compound; symmetry; case; theory; remark; ⁹¹Zr Fermi contact term A_iso [MHz]
monoclinic ZrO2; P21/c; Pd on Zr's site, charge +1, spin 1/2, about C1 symmetry, nucleus: Zr with 7 O at 2.03 to 2.39 Å, 2.39 Å from the atom with the most spin; DD-PBE0 on HSE06 geometries; "hardly checked against measurements for such a metal; a lower, rearranged state exists; the isotropic part is numerically unsure by about 3 MHz; the isotropic part lacks core polarization"; 6.75